Task: estimate the HSE06 on r²SCAN+rVV10 geometries result for antipolar orthorhombic (Pbca) HfO2 with Si on 12.5% of the cation sites, with the dopants clustered on neighbouring sites (no applied stress or strain, modeled with a Hf28Si4O64 cell) (remark: not checked against measurements; the monoclinic phase is strongly distorted).
Answer: energy relative to the monoclinic phase 119.6 meV per formula unit

Q: What does r²SCAN+rVV10 give for Sn-doped tetragonal Hf0.5Zr0.5O2 (P42/nmc) with 37.5% of the cation sites substituted (fully relaxed Sn12Hf10Zr10O64 supercell, one special quasi-random structure) (remark: this method missed its lab check; the monoclinic phase is strongly distorted)?
A: The energy relative to the monoclinic phase is 54.9 meV per formula unit.

Q: What does DFT-r2SCAN give for Al,P co-doped antipolar orthorhombic Pbca Hf0.5Zr0.5O2 with 9.38% Al and 9.38% P on the cation sites (fully relaxed Hf13Zr13Al3P3O64 supercell, one special quasi-random structure) (remark: not checked against measurements)?
A: The energy relative to the monoclinic phase is 163.8 meV per formula unit.

Task: estimate the DFT-r2SCAN result for antipolar Pbca-ZrO2 with 18.8% of the host cations replaced by lanthanum and 4.69% of the oxygen sites left vacant to compensate (fully relaxed Zr26La6O61 supercell, one special quasi-random structure) (remark: not checked against measurements).
Answer: energy relative to the monoclinic phase -7.3 meV per formula unit